Computed values

(111) SrF2 surface, reaction Sr* + 2 F* + 2 Si(CH3)3(OCH3)(g) → Sr vacancy + Sr(OCH3)2(g) + 2 SiF(CH3)3(g) at a top Sr atom (originally bonded to 7 F), surface area of 1.29 nm² per cell
functional: rev-vdW-DF2//r2SCAN+rVV10
remark: r2SCAN+rVV10 missed its lab check on which materials etch
energy change of the overall reaction per etched atom: 6.60 eV